Calculated properties

ZnBaO2 (space group Pna2_1, #33), (010) slab, 11.0 Å thin film / DFT-HSE06 / calculated Eg (direct): 3.533 eV
Ti2Co3Ni4Al5 (space group P4mm) / AM05 / DOS within ~0.4 eV of EF: 0.711 states/eV per atom
monoclinic WO3 (space group P2_1/c, #14) / M05 / calculated largest energy gap near the Fermi level: 4.267 eV / calculated E_LUMO − E_HOMO: 4.267 eV; vs expt.: band gap = 2.8 eV (monoclinic)
SiO2 (space group I-42d, #122), iron on the silicon site, 12.5% Fe substitution / DFT-HSE06 / calculated E_LUMO − E_HOMO: 2.251 eV / net μ_spin per cell: 4 Bohr magnetons / max. atomic spin moment ms: 3.208 Bohr magnetons
TiZrSe2Te2 (space group Pm, #6), two-dimensional crystal, 1-layer / rVV10 / calculated VBM–CBM gap: 0.00 eV
LiNbWO6 (space group P-421m), (100) surface, 7.0 Å film / optB88-vdW / EA: 5.10 eV
Al2VHf3C2 (space group P3m1, #156), neutral aluminum-site vacancy (next to 6 Al and 6 Hf), 32-atom host supercell / DFT-PBEsol (remark: doubtful) / net μ_spin per cell: 0.598 Bohr magnetons
Pb2InI5 (space group Fmmm, #69), neutral iodine self-interstitial, 32 atoms per supercell, pure elements as reference / SevenNet-0 (machine-learned potential) / energy of formation: 0.55 eV
Sn3Ge2S5Se5 (space group P1, #1), tellurium on the sulfur site (site 2 of 5), 1 of 10 replaced / r²SCAN+D3(BJ) / lattice constant a: 3.682 Å / unit-cell parameter b: 8.823 Å / c: 11.48 Å / average bond length at the dopant site (3 nearest neighbors): 2.817 Å / atomic volume change ΔΩ/Ω0: 2.481 %
Zn4CdTe5 (space group Cm, #8), neutral zinc-site vacancy (site 4 of 4), 30-atom host supercell / DFT-HSE06 (remark: doubtful) / net μ_spin per cell: 0.000 Bohr magnetons
YWO4 (space group C2/c), neutral W vacancy, 24-atom cell / DFT-PBEsol / DOS within ~0.4 eV of EF: 0.495 states/eV per atom
RhIrMnHf (space group F-43m, #216) / MACE-MPA-0 (machine-learned potential) / polycrystalline longitudinal sound velocity: 4.438 km s⁻¹ / S-wave velocity of the polycrystalline material: 1.890 km s⁻¹ / θD from the mean sound velocity: 253.3 K
Co5Rh2 (space group R-3m, #166) / DFT-PBEsol / lattice constant a: 2.558 Å / c: 42.90 Å
Al8Pt7Ru (space group Pm-3m, #221) / PBEsol+DMFT / calculated VBM–CBM gap: 0.00 eV
Tl2CuAgCl6 (space group I4/mmm, #139), lead on the thallium site, 1 of 8 replaced / DFT-r2SCAN (remark: doubtful) / substitutional energy: -0.58 eV
NbTiHf2N4 (space group I-4m2, #119) / DFT-HSE06 / DOS within ~0.2 eV of EF: 0.353 states/eV per atom
In2Mg4N (space group I4_1/amd, #141) / DFT-PBEsol / second-order elastic constant C33: 104.1 GPa / second-order elastic constant C44: 55.67 GPa / Poisson's ratio (Voigt–Reuss–Hill average): 0.213 / polycrystalline longitudinal sound velocity: 5.253 km s⁻¹ / S-wave velocity of the polycrystalline material: 3.172 km s⁻¹ / θD from the mean sound velocity: 398.0 K
Zn4CdSeTe4 (space group Imm2, #44) / PET-OMat-S (machine-learned potential) / ΔEf: -0.51 eV per atom
GeO2 (space group Pnma, #62), indium on the germanium site, 1 of 8 replaced / vdW-DF2 / net μ_spin per cell: 1 Bohr magnetons / max. atomic spin moment ms: 0.292 Bohr magnetons
Sr2CaPbS4 (space group P2/m) / DFT-PBEsol / polycrystalline shear modulus in the Voigt-Reuss-Hill approximation: 33.96 GPa / E_VRH: 84.96 GPa / Poisson's ratio (Voigt–Reuss–Hill average): 0.251
MoW3S3Se5 (space group P3m1, #156), chlorine on the selenium site (site 1 of 5), 1 of 15 replaced / rev-vdW-DF2 / calculated largest energy gap near the Fermi level: 0.580 eV / calculated E_LUMO − E_HOMO: 0.000 eV
LaBaO (space group P4/nmm, #129), neutral oxygen-site vacancy, 24-atom host supercell / GAM / DOS within ~0.4 eV of EF: 1.538 states/eV per atom
TlRbI2 (space group R3m, #160), mercury on the thallium site, 1 of 7 replaced / DFT (LDA) / net μ_spin per cell: 0.997 Bohr magnetons / max. atomic spin moment ms: 0.426 Bohr magnetons
MoNb2Ti (space group Fm-3m, #225), (110) slab, 6.8 Å thin film / DFT-HSE06 (remark: doubtful: it includes the strain energy of another functional's geometry) / surface energy: 2.34 J m⁻²
Ga3P2As (space group P6_3mc, #186), cadmium on the gallium site (next to 1 As and 3 P), 1 of 24 replaced / r²SCAN+D3(BJ)-ATM / substitutional energy: 1.46 eV
Pt3HfS2Se6 (space group Cm, #8), neutral hafnium self-interstitial, 24 atoms per supercell, pure elements as reference / r²SCAN+D3(BJ)-ATM (remark: doubtful: it includes the strain energy of another functional's geometry) / energy of formation: -1.71 eV
Hg2Cd3Te5 (space group Cm, #8), arsenic on the tellurium site (site 2 of 5), 1 of 15 replaced / DFT-HSE06 / calculated largest energy gap near the Fermi level: 0.785 eV / calculated E_LUMO − E_HOMO: 0.000 eV
AuRu2Y3 (space group P4/mmm, #123), (110) slab, 7.2 Å thin film / DFT-PBEsol / WF: 3.74 eV
CrKO2 (space group P6_3/mmc, #194) / r²SCAN+rVV10 (remark: not the ground state) / max. atomic spin moment ms: 2.624 Bohr magnetons
RhAsP (space group P2_1, #4) / PET-OMat-S+D3(BJ) (machine-learned potential) / incompressibility: 161 GPa
AlAgMg2S4 (space group I-42m, #121), copper on the magnesium site, 1 of 10 replaced / r²SCAN+D3(BJ)-ATM / calculated largest energy gap near the Fermi level: 2.600 eV / calculated E_LUMO − E_HOMO: 0.257 eV
AsSeCl (space group P6_3mc, #186), two-dimensional crystal, 2-layer / r²SCAN+D3(BJ) (remark: doubtful) / E_vac − E_VBM: 7.02 eV